compound, space group, system, functional, remark, ⁶³Cu isotropic hyperfine constant [MHz]
alpha-aluminium oxide, "R-3c, #167", "carbon–copper defect pair (C_O–Cu_i), charge 0, spin 1/2, about C1 symmetry, nucleus: Cu with 1 C at 1.91 Å, 5 O at 2.04 to 2.10 Å and 2 Al at 2.21 to 2.23 Å, part of the defect and with the most spin", PBEsol on HSE06 geometries, "transition-metal guests' couplings missed their lab check; much of the isotropic part may be the PAW potential's error; the orbital term is left out, and may be large", 560